First-principles data

Task: estimate the r²SCAN result for NaCuO in I4/mmm, #139.
Answer: density 3.81 g/cm³, energy above competing phases -65 meV/atom and cohesive energy 3.71 eV/atom

Q: What does r²SCAN give for AgLaTi2O6 in R32, #155?
A: The formation energy is -2.98 eV/atom.

Task: estimate the r2SCAN+D4 result for hexagonal Ag2O in P-3m1 (remark: the magnetic order is undecided).
Answer: net magnetic moment 0.12 μB/atom

Task: estimate the HSE06 result for Re3Te4Br in P-1, #2.
Answer: computed band gap 0.90 eV